{"compound": "tetragonal Ni₅Co₄", "space_group": "I4/mmm", "method": "PBEsol", "DOS within ~0.2 eV of EF [states/eV per atom]": 0.993, "spin polarisation near the Fermi level [%]": -68.58, "G_Hill [GPa]": 118.8, "VRH-averaged elastic modulus E [GPa]": 305.4, "elastic stiffness coefficient c11 [GPa]": 426.7, "elastic stiffness coefficient c12 [GPa]": 93.61}
{"compound": "ScFeGe", "space_group": "I4/mmm", "system": "(100) surface, 7.8 Å film", "method": "vdW-DF", "DOS within ~0.2 eV of EF [states/eV per atom]": 0.979, "spin polarisation near the Fermi level [%]": -53.38, "maximum site-projected spin moment [μB]": 1.680}
{"compound": "rhombohedral Pd₃Pt₂Y", "space_group": "R3̄m", "system": "(0001) facet, 7.0 Å thick", "method": "r2SCAN", "remark": "doubtful", "DOS within ~0.2 eV of EF [states/eV per atom]": 0.858}
{"compound": "CaBa₃", "system": "slab model of the (110) surface, thickness: approx. 14 Å", "method": "r2SCAN", "DOS within ~0.2 eV of EF [states/eV per atom]": 1.592}
{"compound": "tetragonal AlAu₄Ti₃", "space_group": "I4/mmm", "method": "HSE06", "DOS within ~0.2 eV of EF [states/eV per atom]": 0.388, "spin polarisation near the Fermi level [%]": 8.18, "maximum site-projected spin moment [μB]": 0.940}
{"compound": "tetragonal Ga₂PdMn", "space_group": "P4/mmm", "method": "PBEsol", "DOS within ~0.2 eV of EF [states/eV per atom]": 0.439, "⟨vF⟩ [10⁵ m/s]": 4.622, "spin polarisation near the Fermi level [%]": -37.03, "G_Hill [GPa]": 61.10, "VRH-averaged elastic modulus E [GPa]": 162.2, "elastic stiffness coefficient c11 [GPa]": 274.3}
{"compound": "tetragonal Ga₂PtIrBa", "space_group": "P4/nmm", "method": "optB88-vdW", "DOS within ~0.2 eV of EF [states/eV per atom]": 0.447}
{"compound": "Mg4Ir2GeSi", "space_group": "P-6m2", "method": "HSE06", "DOS within ~0.2 eV of EF [states/eV per atom]": 0.207}